Calculated properties

At the r²SCAN+rVV10 level, WF6 adsorbed on a free sheet of graphene (coverage 0.77 per nm², intact) shows a closest nonbonded contact between adsorbate W and surface C of 4.01 angstrom and a largest change in d(W–F) from the free to the adsorbed molecule of 0.013 angstrom.